Simulation summary

Within transition-state theory on rev-vdW-DF2//r2SCAN+rVV10, WF6 adsorbed on a full inhibitor layer of acetic acid (bound by AcOH + NH2* → C2H3O2* + NH3; 4.3 per nm²), less one molecule per cell, on amorphous Si3N4 with 4.3 NH2 and 4.3 NH per nm² (1.16 nm² cell, gas at 10 Pa) (remark: not checked against measurements; one patch of a glass that a learned potential made; the slab has a lower form; with estimated vibrations) is found to have a log₁₀ of the equilibrium fractional surface coverage of the undissociated molecule at 400 °C, reactions excluded of -9.9.

H2 adsorbed on a full inhibitor layer of methanethiol (bound by MeSH + OH* → CH3S* + H2O; 4.5 per nm²) on amorphous Al2O3 surface with an OH density of 7.2 nm⁻² (surface cell area 1.11 nm², p = 10 Pa) was studied in transition-state theory on r2SCAN+rVV10 (remark: this method missed its lab check on layers' densities and losses; one patch of a glass that a learned potential made; the slab has a lower form), where its log₁₀ of the equilibrium fractional surface coverage of the undissociated molecule at 250 °C, reactions excluded equals -7.7.